Calculated properties

amorphous 1:1:2 indium-gallium-zinc oxide, O atom (bonded to 2 In and 1 Zn; 3.84 Å from the defect) at an O vacancy (charge +2; the missing O was bonded to 2 In and 2 Zn; nearest metals Zn at 2.3 Å, In at 2.3 Å, In at 2.3 Å, Zn at 2.8 Å and Zn at 3.2 Å)
functional: r2SCAN
remark: not checked against measurements; a learned potential made the glass; without the cell's charged background, about 0.2 eV higher per unit of positive charge; with the core hole its sign may differ
initial-state O 1s core-level binding energy shift relative to the O average in the defect-free film: 0.01 eV
initial-state chemical shift of the O 1s XPS binding energy from the same atom's defect-free value: 0.10 eV

low-density amorphous InGaZnO$_4$ (5.53 g/cm³), O atom (bonded to 2 In and 1 Ga; 3.90 Å from the defect) at interstitial H (charge -1; as H on metal; nearest metals Ga at 1.5 Å, Ga at 2.7 Å, Ga at 2.8 Å, Ga at 3.2 Å and Zn at 3.3 Å)
functional: r2SCAN
remark: not checked against measurements; a learned potential made the glass; usually not the lowest form at this charge; includes a lasting rearrangement of the glass; without the cell's charged background, about 0.2 eV higher per unit of positive charge; with the core hole its sign may differ
initial-state O 1s core-level binding energy shift relative to the O average in the defect-free film: -0.27 eV
initial-state chemical shift of the O 1s XPS binding energy from the same atom's defect-free value: 0.15 eV

amorphous In-Zn oxide (In:Zn = 1:5), O atom (bonded to 1 In and 3 Zn; 2.95 Å from the defect) at interstitial H (charge -1; as a hydroxyl; nearest metals Zn at 2.5 Å, Zn at 2.5 Å, Zn at 2.5 Å, Zn at 2.6 Å and Zn at 3.1 Å)
functional: r2SCAN
remark: not checked against measurements; a learned potential made the glass; it may ionize in a larger cell; metals trap two of the electrons, and in HSE06 such forms are almost never as stable as charge +1; without the cell's charged background, about 0.2 eV higher per unit of positive charge; with the core hole its sign may differ
initial-state O 1s core-level binding energy shift relative to the O average in the defect-free film: -0.18 eV
initial-state chemical shift of the O 1s XPS binding energy from the same atom's defect-free value: -0.07 eV

amorphous In-Ga-Zn oxide (In:Ga:Zn = 10:1:1), O atom (bonded to 3 In; 2.93 Å from the defect) at an O vacancy with one H 2.1 Å away (charge -1; as H on metal; the missing O was bonded to 3 In and 1 Zn; the metals nearest to the vacant site are In at 1.6 Å, In at 1.8 Å, Zn at 2.4 Å, In at 2.8 Å and In at 3.5 Å)
functional: r2SCAN
remark: not checked against measurements; a learned potential made the glass; it may ionize in a larger cell; metals trap two of the electrons, and in HSE06 such forms are almost never as stable as charge +1; without the cell's charged background, about 0.2 eV higher per unit of positive charge; with the core hole its sign may differ
initial-state O 1s core-level binding energy shift relative to the O average in the defect-free film: -0.28 eV
initial-state chemical shift of the O 1s XPS binding energy from the same atom's defect-free value: -0.20 eV

amorphous InZnO_x (In/Zn = 5/1), O atom (bonded to 4 In; 2.63 Å from the defect) at an O vacancy holding two H (charge 0; as two H on metals; the missing O was bonded to 3 In; nearest metals In at 1.8 Å, In at 2.2 Å, In at 2.3 Å, In at 3.1 Å and In at 3.3 Å)
functional: r2SCAN
remark: not checked against measurements; a learned potential made the glass; includes a lasting rearrangement of the glass; with the core hole its sign may differ
initial-state O 1s core-level binding energy shift relative to the O average in the defect-free film: -0.27 eV
initial-state chemical shift of the O 1s XPS binding energy from the same atom's defect-free value: -0.27 eV

amorphous InGaO_x (In/Ga = 1/5), O atom (bonded to 2 In and 1 Ga; 3.08 Å from the defect) at an O vacancy (charge +2; the missing O was bonded to 1 In and 2 Ga; nearest metals Ga at 1.9 Å, In at 2.2 Å, Ga at 2.3 Å, Ga at 3.2 Å and Ga at 3.3 Å)
functional: r2SCAN
remark: not checked against measurements; a learned potential made the glass; without the cell's charged background, about 0.2 eV higher per unit of positive charge; with the core hole its sign may differ
initial-state O 1s core-level binding energy shift relative to the O average in the defect-free film: -0.29 eV
initial-state chemical shift of the O 1s XPS binding energy from the same atom's defect-free value: -0.25 eV

amorphous In-Ga-Zn oxide (In:Ga:Zn = 1:4:1), O atom (bonded to 2 In, 1 Ga and 1 Zn; 2.73 Å from the defect) at interstitial H (charge -1; as H on metal; nearest metals Ga at 1.6 Å, Zn at 1.8 Å, Ga at 2.8 Å, Ga at 2.9 Å and In at 3.1 Å)
functional: r2SCAN
remark: not checked against measurements; a learned potential made the glass; usually not the lowest form at this charge; includes a lasting rearrangement of the glass; without the cell's charged background, about 0.2 eV higher per unit of positive charge; with the core hole its sign may differ
initial-state O 1s core-level binding energy shift relative to the O average in the defect-free film: 0.03 eV
initial-state chemical shift of the O 1s XPS binding energy from the same atom's defect-free value: -0.22 eV

amorphous GaZnO_x (Ga/Zn = 5/1), O atom (bonded to 3 Ga; 3.56 Å from the defect) at an O vacancy holding one H (charge +1; as H on metal; the missing O was bonded to 3 Ga; nearest metals Ga at 1.8 Å, Ga at 2.1 Å, Ga at 2.9 Å, Ga at 3.1 Å and Ga at 3.7 Å)
functional: r2SCAN
remark: not checked against measurements; a learned potential made the glass; includes a lasting rearrangement of the glass; without the cell's charged background, about 0.2 eV higher per unit of positive charge; with the core hole its sign may differ
initial-state O 1s core-level binding energy shift relative to the O average in the defect-free film: 0.19 eV
initial-state chemical shift of the O 1s XPS binding energy from the same atom's defect-free value: -0.21 eV

amorphous In-Zn oxide (In:Zn = 1:1), O atom (bonded to 3 In and 1 Zn; 3.93 Å from the defect) at an O vacancy with one H 3.6 Å away (charge -1; as H on metal; the missing O was bonded to 1 In and 3 Zn; the metals nearest to the vacant site are In at 2.0 Å, Zn at 2.1 Å, In at 2.4 Å, In at 2.6 Å and Zn at 3.1 Å)
functional: r2SCAN
remark: not checked against measurements; a learned potential made the glass; it may ionize in a larger cell; metals trap two of the electrons, and in HSE06 such forms are almost never as stable as charge +1; without the cell's charged background, about 0.2 eV higher per unit of positive charge; with the core hole its sign may differ
initial-state O 1s core-level binding energy shift relative to the O average in the defect-free film: 0.67 eV
initial-state chemical shift of the O 1s XPS binding energy from the same atom's defect-free value: 0.19 eV

amorphous InZnO_x (In/Zn = 2/1), O atom (bonded to 2 In and 1 Zn; 1.74 Å from the defect) at interstitial H (charge +1; as a hydroxyl; nearest metals Zn at 2.3 Å, In at 2.6 Å, In at 2.7 Å, In at 2.8 Å and In at 3.0 Å)
functional: r2SCAN
remark: not checked against measurements; a learned potential made the glass; without the cell's charged background, about 0.2 eV higher per unit of positive charge; with the core hole its sign may differ
initial-state O 1s core-level binding energy shift relative to the O average in the defect-free film: -0.32 eV
initial-state chemical shift of the O 1s XPS binding energy from the same atom's defect-free value: 0.37 eV

amorphous In-Ga-Zn oxide (In:Ga:Zn = 3:2:1), O atom (bonded to 3 In and 1 Ga; 3.70 Å from the defect) at interstitial H (charge +1; as a hydroxyl; nearest metals Ga at 2.5 Å, In at 2.6 Å, Ga at 2.6 Å, In at 2.7 Å and In at 2.8 Å)
functional: r2SCAN
remark: not checked against measurements; a learned potential made the glass; without the cell's charged background, about 0.2 eV higher per unit of positive charge; with the core hole its sign may differ
initial-state O 1s core-level binding energy shift relative to the O average in the defect-free film: 0.18 eV
initial-state chemical shift of the O 1s XPS binding energy from the same atom's defect-free value: 0.00 eV

amorphous Ga-Zn oxide (Ga:Zn = 1:2), O atom (bonded to 1 Ga and 2 Zn; to 1 Ga and 3 Zn without the defect; 2.14 Å from the defect) at an O vacancy (charge +2; the missing O was bonded to 3 Zn; nearest metals Zn at 1.8 Å, Zn at 1.9 Å, Ga at 3.0 Å, Ga at 3.1 Å and Ga at 3.2 Å)
functional: r2SCAN
remark: not checked against measurements; a learned potential made the glass; includes a lasting rearrangement of the glass; without the cell's charged background, about 0.2 eV higher per unit of positive charge; with the core hole its sign may differ
initial-state O 1s core-level binding energy shift relative to the O average in the defect-free film: -0.06 eV
initial-state chemical shift of the O 1s XPS binding energy from the same atom's defect-free value: 0.39 eV

amorphous GaZnO_x (Ga/Zn = 1/1), O atom (bonded to 2 Ga and 2 Zn; to 2 Ga and 1 Zn without the defect; 3.65 Å from the defect) at an O vacancy (charge +2; the missing O was bonded to 1 Ga and 3 Zn; nearest metals Ga at 2.2 Å, Zn at 2.7 Å, Zn at 2.8 Å, Zn at 2.8 Å and Zn at 3.1 Å)
functional: r2SCAN
remark: not checked against measurements; a learned potential made the glass; includes a lasting rearrangement of the glass; without the cell's charged background, about 0.2 eV higher per unit of positive charge; with the core hole its sign may differ
initial-state O 1s core-level binding energy shift relative to the O average in the defect-free film: 0.82 eV
initial-state chemical shift of the O 1s XPS binding energy from the same atom's defect-free value: 0.39 eV

amorphous 5:1:3 indium-gallium-zinc oxide, O atom (bonded to 2 In and 2 Zn; 3.04 Å from the defect) at interstitial H (charge +1; as a hydroxyl; nearest metals In at 2.6 Å, In at 2.6 Å, In at 2.7 Å, In at 2.7 Å and In at 2.8 Å)
functional: r2SCAN
remark: not checked against measurements; a learned potential made the glass; without the cell's charged background, about 0.2 eV higher per unit of positive charge; with the core hole its sign may differ
initial-state O 1s core-level binding energy shift relative to the O average in the defect-free film: 0.29 eV
initial-state chemical shift of the O 1s XPS binding energy from the same atom's defect-free value: -0.01 eV

amorphous InZnO_x (In/Zn = 1/3), O atom (bonded to 2 In and 2 Zn; 3.27 Å from the defect) at an O vacancy with one H 4.1 Å away (charge -1; as H on metal; the missing O was bonded to 1 In and 3 Zn; the metals nearest to the vacant site are In at 1.4 Å, Zn at 1.8 Å, Zn at 2.1 Å, Zn at 2.7 Å and Zn at 3.3 Å)
functional: r2SCAN
remark: not checked against measurements; a learned potential made the glass; it may ionize in a larger cell; metals trap two of the electrons, and in HSE06 such forms are almost never as stable as charge +1; without the cell's charged background, about 0.2 eV higher per unit of positive charge; with the core hole its sign may differ
initial-state O 1s core-level binding energy shift relative to the O average in the defect-free film: -0.21 eV
initial-state chemical shift of the O 1s XPS binding energy from the same atom's defect-free value: -0.25 eV

amorphous InGaO_x (In/Ga = 3/1), O atom (bonded to 3 In and 1 Ga; 2.95 Å from the defect) at an O vacancy (charge 0; the missing O was bonded to 4 In; nearest metals In at 1.7 Å, In at 2.3 Å, In at 2.6 Å, In at 2.7 Å and Ga at 2.9 Å)
functional: r2SCAN
remark: not checked against measurements; a learned potential made the glass; it may ionize in a larger cell; with the core hole its sign may differ
initial-state O 1s core-level binding energy shift relative to the O average in the defect-free film: 0.17 eV
initial-state chemical shift of the O 1s XPS binding energy from the same atom's defect-free value: 0.06 eV

amorphous 1:3:6 indium-gallium-zinc oxide, O atom (bonded to 2 Ga and 2 Zn; 3.20 Å from the defect) at an O vacancy holding two H (charge 0; as two H on metals; the missing O was bonded to 4 Zn; nearest metals Zn at 1.8 Å, Zn at 2.1 Å, Zn at 2.4 Å, Zn at 2.8 Å and Ga at 3.4 Å)
functional: r2SCAN
remark: not checked against measurements; a learned potential made the glass; with the core hole its sign may differ
initial-state O 1s core-level binding energy shift relative to the O average in the defect-free film: 0.65 eV
initial-state chemical shift of the O 1s XPS binding energy from the same atom's defect-free value: 0.29 eV

Ga$_2$O$_3$ with an amorphous structure, O atom (neighbours Ga at 1.86 Å (which has 4 O), Ga at 1.86 Å (4 O), Ga at 1.93 Å (4 O)), defect-free, melt-quenched sample 6
functional: r2SCAN
remark: not checked against measurements; a learned potential made the glass
initial-state O 1s core-level binding energy shift relative to the O average in the defect-free film: 0.57 eV

amorphous InGaO_x (In/Ga = 1/2), O atom (bonded to 3 Ga; 2.59 Å from the defect) at interstitial H (charge +1; as a hydroxyl; nearest metals Ga at 2.3 Å, Ga at 2.7 Å, In at 2.7 Å, Ga at 2.8 Å and Ga at 2.9 Å)
functional: r2SCAN
remark: not checked against measurements; a learned potential made the glass; includes a lasting rearrangement of the glass; without the cell's charged background, about 0.2 eV higher per unit of positive charge; with the core hole its sign may differ
initial-state O 1s core-level binding energy shift relative to the O average in the defect-free film: -0.08 eV
initial-state chemical shift of the O 1s XPS binding energy from the same atom's defect-free value: -0.20 eV

amorphous 3:1:1 indium-gallium-zinc oxide, O atom (neighbours In at 2.12 Å (which has 4 O), In at 2.13 Å (4 O), In at 2.28 Å (6 O), In at 2.40 Å (6 O); 2.31 Å from the defect) at an O vacancy (charge +2; the missing O was bonded to 2 In and 2 Zn; nearest metals Zn at 2.1 Å, In at 2.2 Å, In at 2.4 Å, Zn at 3.1 Å and In at 3.8 Å)
functional: r2SCAN
remark: not checked against measurements; a learned potential made the glass; without the cell's charged background, about 0.2 eV higher per unit of positive charge; with the core hole its sign may differ
initial-state O 1s core-level binding energy shift relative to the O average in the defect-free film: 1.04 eV
initial-state chemical shift of the O 1s XPS binding energy from the same atom's defect-free value: 0.93 eV

amorphous InGaO_x (In/Ga = 1/1), O atom (bonded to 2 In and 1 Ga; 2.46 Å from the defect) at an O vacancy with one H 3.3 Å away (charge -1; as H on metal; the missing O was bonded to 1 In and 2 Ga; the metals nearest to the vacant site are In at 1.5 Å, Ga at 1.7 Å, Ga at 2.7 Å, Ga at 3.5 Å and In at 3.7 Å)
functional: r2SCAN
remark: not checked against measurements; a learned potential made the glass; metals trap two of the electrons, and in HSE06 such forms are almost never as stable as charge +1; without the cell's charged background, about 0.2 eV higher per unit of positive charge; with the core hole its sign may differ
initial-state O 1s core-level binding energy shift relative to the O average in the defect-free film: -0.54 eV
initial-state chemical shift of the O 1s XPS binding energy from the same atom's defect-free value: -0.10 eV

amorphous 1:2:1 indium-gallium-zinc oxide, O atom (bonded to 3 Ga; 2.73 Å from the defect) at an O vacancy holding two H (charge +2; as one H on metal and a hydroxyl; the missing O was bonded to 2 Ga and 1 Zn; nearest metals Ga at 1.6 Å, Zn at 2.7 Å, Ga at 2.8 Å, Ga at 2.8 Å and Ga at 3.1 Å)
functional: r2SCAN
remark: not checked against measurements; a learned potential made the glass; without the cell's charged background, about 0.2 eV higher per unit of positive charge; with the core hole its sign may differ
initial-state O 1s core-level binding energy shift relative to the O average in the defect-free film: 0.41 eV
initial-state chemical shift of the O 1s XPS binding energy from the same atom's defect-free value: 0.13 eV

amorphous 1:3:2 indium-gallium-zinc oxide, O atom (bonded to 1 In, 1 Ga and 1 Zn; 2.95 Å from the defect) at interstitial H (charge -1; as H on metal; nearest metals Zn at 1.7 Å, Zn at 1.7 Å, Ga at 2.6 Å, Ga at 3.0 Å and Zn at 3.6 Å)
functional: r2SCAN
remark: not checked against measurements; a learned potential made the glass; usually not the lowest form at this charge; without the cell's charged background, about 0.2 eV higher per unit of positive charge; with the core hole its sign may differ
initial-state O 1s core-level binding energy shift relative to the O average in the defect-free film: -0.46 eV
initial-state chemical shift of the O 1s XPS binding energy from the same atom's defect-free value: 0.06 eV

amorphous 4:1:1 indium-gallium-zinc oxide, O atom (of a hydroxyl; neighbours In at 2.28 Å (which has 6 O), In at 2.41 Å (6 O), In at 2.48 Å (6 O); H at 0.965 Å; 0.97 Å from the defect) at interstitial H (charge +1; as a hydroxyl; nearest metals In at 2.7 Å, Zn at 2.7 Å, Zn at 2.8 Å, In at 2.8 Å and In at 2.9 Å)
functional: r2SCAN
remark: not checked against measurements; a learned potential made the glass; without the cell's charged background, about 0.2 eV higher per unit of positive charge; with the core hole its sign may differ
initial-state O 1s core-level binding energy shift relative to the O average in the defect-free film: 0.98 eV
initial-state chemical shift of the O 1s XPS binding energy from the same atom's defect-free value: 1.48 eV

amorphous GaZnO_x (Ga/Zn = 1/5), O atom (bonded to 1 Ga and 3 Zn; 3.11 Å from the defect) at an O vacancy holding one H (charge +1; as H on metal; the missing O was bonded to 1 Ga and 3 Zn; nearest metals Zn at 1.7 Å, Zn at 2.1 Å, Zn at 2.2 Å, Ga at 3.0 Å and Zn at 3.4 Å)
functional: r2SCAN
remark: not checked against measurements; a learned potential made the glass; without the cell's charged background, about 0.2 eV higher per unit of positive charge; with the core hole its sign may differ
initial-state O 1s core-level binding energy shift relative to the O average in the defect-free film: 0.39 eV
initial-state chemical shift of the O 1s XPS binding energy from the same atom's defect-free value: -0.25 eV

amorphous InGaO_x (In/Ga = 2/1), O atom (bonded to 3 In and 1 Ga; to 2 In and 1 Ga without the defect; 2.21 Å from the defect) at interstitial H (charge -1; as H on metal; nearest metals Ga at 1.8 Å, In at 1.9 Å, Ga at 2.5 Å, Ga at 2.9 Å and Ga at 3.1 Å)
functional: r2SCAN
remark: not checked against measurements; a learned potential made the glass; usually not the lowest form at this charge; without the cell's charged background, about 0.2 eV higher per unit of positive charge; with the core hole its sign may differ
initial-state O 1s core-level binding energy shift relative to the O average in the defect-free film: -0.30 eV
initial-state chemical shift of the O 1s XPS binding energy from the same atom's defect-free value: -0.11 eV

amorphous 3:1:2 indium-gallium-zinc oxide, O atom (bonded to 2 In and 1 Zn; 3.20 Å from the defect) at an O vacancy with one H 2.0 Å away (charge -1; as H on metal; the missing O was bonded to 3 In; the metals nearest to the vacant site are In at 1.7 Å, In at 1.7 Å, In at 2.2 Å, Ga at 3.6 Å and Ga at 3.6 Å)
functional: r2SCAN
remark: not checked against measurements; a learned potential made the glass; metals trap two of the electrons, and in HSE06 such forms are almost never as stable as charge +1; without the cell's charged background, about 0.2 eV higher per unit of positive charge; with the core hole its sign may differ
initial-state O 1s core-level binding energy shift relative to the O average in the defect-free film: -0.34 eV
initial-state chemical shift of the O 1s XPS binding energy from the same atom's defect-free value: -0.07 eV

amorphous GaZnO_x (Ga/Zn = 2/1), O atom (bonded to 1 Ga and 3 Zn; 3.27 Å from the defect) at interstitial H (charge +1; as a hydroxyl; nearest metals Ga at 2.4 Å, Zn at 2.4 Å, Ga at 2.6 Å, Ga at 3.1 Å and Ga at 3.3 Å)
functional: r2SCAN
remark: not checked against measurements; a learned potential made the glass; without the cell's charged background, about 0.2 eV higher per unit of positive charge; with the core hole its sign may differ
initial-state O 1s core-level binding energy shift relative to the O average in the defect-free film: 0.59 eV
initial-state chemical shift of the O 1s XPS binding energy from the same atom's defect-free value: 0.45 eV

amorphous 2:1:2 indium-gallium-zinc oxide, O atom (bonded to 3 In and 1 Zn; to 2 In and 1 Zn without the defect; 2.51 Å from the defect) at interstitial H (charge -1; as H on metal; nearest metals In at 1.8 Å, In at 2.0 Å, Zn at 2.4 Å, Zn at 2.7 Å and In at 3.2 Å)
functional: r2SCAN
remark: not checked against measurements; a learned potential made the glass; usually not the lowest form at this charge; without the cell's charged background, about 0.2 eV higher per unit of positive charge; with the core hole its sign may differ
initial-state O 1s core-level binding energy shift relative to the O average in the defect-free film: 0.04 eV
initial-state chemical shift of the O 1s XPS binding energy from the same atom's defect-free value: -0.25 eV

amorphous 2:1:3 indium-gallium-zinc oxide, O atom (bonded to 1 In, 1 Ga and 1 Zn; to 2 In, 1 Ga and 1 Zn without the defect; 2.51 Å from the defect) at an O vacancy (charge +2; the missing O was bonded to 1 Ga and 3 Zn; nearest metals Zn at 2.2 Å, Ga at 2.2 Å, Zn at 2.2 Å, Zn at 2.6 Å and Ga at 3.2 Å)
functional: r2SCAN
remark: not checked against measurements; a learned potential made the glass; includes a lasting rearrangement of the glass; without the cell's charged background, about 0.2 eV higher per unit of positive charge; with the core hole its sign may differ
initial-state O 1s core-level binding energy shift relative to the O average in the defect-free film: 0.59 eV
initial-state chemical shift of the O 1s XPS binding energy from the same atom's defect-free value: 0.24 eV